DFT results

Q: What does r²SCAN+U give for Y$_{2}$VO$_{5}$ (C2/c, monoclinic)?
A: The swelling on filling with Li is 10.0 %, the mean voltage on filling with Li is 1.14 V, the energy above rivals once filled with Li is 150 meV per atom, the Li atoms taken up per formula unit is 1 and the mean binding energy of Li in the voids is 1.14 eV.

Q: What does r2SCAN give for AgZnAl (P3m1, trigonal)?
A: The swelling on filling with Li is 32.7 %, the mean voltage on filling with Li is 0.24 V, the mean binding energy of Li in the voids is 0.24 eV, the Li atoms taken up per formula unit is 1 and the energy above rivals once filled with Li is 126 meV per atom.